First-principles data

When tetragonal H<sub>8</sub>N<sub>2</sub>IBr (No. 99) is calculated with rVV10, the highest Γ-point phonon frequency of the simulation cell is 3126 cm⁻¹ and the H<sub>4</sub>NI–H<sub>4</sub>NBr mixing energy (P4/nmm endmembers as reference) is 4.159 meV/atom.
We ran PBEsol on monoclinic Ac<sub>2</sub>Lu<sub>2</sub>Te<sub>5</sub>S (No. 8) and found that its highest Γ-point phonon frequency of the simulation cell is 214.2 cm⁻¹ and its AcLuS<sub>3</sub>–AcLuTe<sub>3</sub> mixing energy (Cmcm endmembers as reference) is 48.52 meV/atom.
When RbCdCl2Br (P4/mmm) is calculated with AM05, the highest Γ-point phonon frequency of the simulation cell is 253.0 cm⁻¹.
We ran r2SCAN+D3(BJ) on In2Sb2Te3Se3 (Pm) and found that its highest Γ-point phonon frequency of the simulation cell is 194.6 cm⁻¹ and its InSbTe<sub>3</sub>–InSbSe<sub>3</sub> mixing energy (R3m endmembers as reference) is 16.98 meV/atom.
When rhombohedral NiCN<sub>2</sub> (No. 166) (-4.5% biaxial strain in (0001), no Poisson relaxation) is calculated with PBEsol, the highest Γ-point phonon frequency of the simulation cell is 2008 cm⁻¹.
We ran r2SCAN on monoclinic Al<sub>2</sub>GaPO<sub>7</sub> (No. 8) and found that its highest Γ-point phonon frequency of the simulation cell is 1179 cm⁻¹ and its Al<sub>3</sub>PO<sub>7</sub>–Ga<sub>3</sub>PO<sub>7</sub> mixing energy (R3m endmembers as reference) is 2.172 meV/atom.
We ran r2SCAN+D3(BJ)-ATM on cubic ZrO2 (Fm-3m) and found that its highest Γ-point phonon frequency of the simulation cell is 695.2 cm⁻¹.
We ran PBEsol on 2H-GaCuO<sub>2</sub> (No. 194) and found that its highest Γ-point phonon frequency of the simulation cell is 749.3 cm⁻¹.